First-principles data

HSE run on 3C-SiC, N-on-C substitution complexed with interstitial H (N_C–H_i), lowest formation energy configuration for each q (remark: not checked against measurements) finished: P_min (q = 0), lowest principal value of the elastic dipole tensor Pij (P > 0 for expansion) = -2.4 eV, median of the three elastic dipole tensor eigenvalues for the defect with charge 0 (positive when the crystal tends to expand) = -0.3 eV, largest eigenvalue of the defect force-dipole tensor at charge 0 (positive when the defect expands the lattice) = 0.6 eV
DD-r2SCAN run on β-Si3N4, C-on-N substitution complexed with interstitial H (C_N–H_i), lowest formation energy configuration for each q (remark: the pair may not be bound; not checked against measurements) finished: lowest principal value of the elastic dipole tensor for q = -2, EF = E_VBM (positive = expansive) = 7.3 eV, middle eigenvalue of the elastic dipole tensor, charge state -2, EF at the valence band maximum (positive for lattice expansion) = 11.5 eV, elastic dipole tensor, max. principal value (q = -2, EF at VBM, > 0 for expansion) = 20.4 eV